Simulation summary

We ran r2SCAN+rVV10 on one H2O molecule in amorphous SiO2 of low density (at one cell's bottleneck, centred 3.12 Å from the nearest atom of the undisturbed glass, closest contact H to O 2.25 Å) (remark: not checked against measurements; the glass is a bond-switching model; a lower path may be missing) and found that its energy barrier for permeation from the gas phase to the highest saddle point on the most favourable path through the glass is -0.26 eV, its migration barrier from the lowest-energy site to the highest saddle point on the most favorable path through the glass is 0.24 eV and its permeation-barrier zero-point correction ΔE_ZPE is 0.04 eV.